crystal, symmetry, functional, offset of the lowest direct gap above the band gap computed with DD-r²SCANH [eV]
orthorhombic Ba₄Sn₃O₁₀, No. 64, DD-r²SCANH with spin-orbit coupling, 0.02
rhombohedral ZnGaAsS, No. 160, DD-r²SCANH with spin-orbit coupling, 0.00
monoclinic K₂CaPbO₄, No. 10, DD-r²SCANH with spin-orbit coupling, 0.28
orthorhombic Pb₂ZrS₄, No. 55, DD-r²SCANH with spin-orbit coupling, 0.08
monoclinic Zn₃TeSe₂, No. 9, DD-r²SCANH with spin-orbit coupling, 0.00
CaP2O6, P21/c, DD-r²SCANH, 0.02
tetragonal GeS2, I-42d, DD-r²SCANH with spin-orbit coupling, 0.33
monoclinic Ba₂Bi₂O₅, No. 14, DD-r²SCANH with spin-orbit coupling, 0.12
hexagonal Bi₂Si₃O₉, No. 176, DD-r²SCANH with spin-orbit coupling, 0.00
monoclinic LiLuW₂O₈, No. 13, DD-r²SCANH with spin-orbit coupling, 0.12
trigonal Sr₅Ta₄O₁₅, No. 164, DD-r²SCANH with spin-orbit coupling, 0.03
tetragonal ZnBeO₂, No. 122, DD-r²SCANH with spin-orbit coupling, 0.00